Task: estimate the HSE06 result for a pair made of a N-on-O substitution and a F-on-O substitution (N_O–F_O) in monoclinic hafnium(IV) oxide (charge -1, spin 1/2, on the O site with 4 Hf at a mean 2.20 Å and the O site with 3 Hf at a mean 2.08 Å, about C1 symmetry, nucleus: Hf with 7 O at 2.04 to 2.24 Å, 3.53 Å from the atom with the most spin) (remark: hardly checked against measurements for such a metal; the orbital term is left out, and may be large; the isotropic part lacks core polarization).
Answer: isotropic component of the ¹⁷⁷Hf hyperfine tensor 11.2 MHz and axial part (A∥ − A_iso)/2 of the ¹⁷⁷Hf hyperfine tensor -0.35 MHz